Calculated properties

amorphous InGaZnO$_{4}$ generated with a cooling rate of 3 K/ps, O atom (bonded to 3 In and 1 Ga; 3.50 Å from the defect) at interstitial H (charge -1; as a hydroxyl; nearest metals Ga at 2.5 Å, Zn at 2.5 Å, In at 2.6 Å, In at 2.6 Å and Zn at 3.3 Å) by DFT-r2SCAN (remark: not checked against measurements; a learned potential made the glass; it may ionize in a larger cell; metals trap two of the electrons, and in HSE06 such forms are almost never as stable as charge +1; without the cell's charged background, about 0.2 eV higher per unit of positive charge; with the core hole its sign may differ) → O 1s binding energy shift without final-state effects, relative to the O average in the defect-free film 0.28 eV, initial-state chemical shift of the O 1s XPS binding energy from the same atom's defect-free value -0.01 eV